clean GaAs(110), etch step (*AsH)(*F)GaF2 → the surface without it + GaF3(g) (GaF3 leaving; once the site has reacted with 3 HF), computational cell spanning 1.35 nm² in the surface plane by r²SCAN+rVV10 (remark: it's only for a move to another site; the saddle may be that of another motion) -> Ga-As distance at the transition state (a bond that the reaction breaks) 2.79 Å, F-Ga distance at the transition state (a bond that the reaction breaks) 3.68 Å